compound & space group & system & method & result \\
\hline
Pd3Ir & Pm-3m & - & r2SCAN meta-GGA & N(E) within ~0.2 eV of E_F 1.278 states/eV per atom; VRH shear modulus G 91.45 GPa; VRH Young's modulus 242.5 GPa; second-order elastic constant C11 313.5 GPa; second-order elastic constant C12 191.3 GPa; second-order elastic constant C44 119.8 GPa \\
TaW & Cmmm & +3% uniaxial strain along [010], other dimensions held & PW91 & N(E) within ~0.2 eV of E_F 0.761 states/eV per atom; ⟨v_F⟩ 6.324 10⁵ m/s \\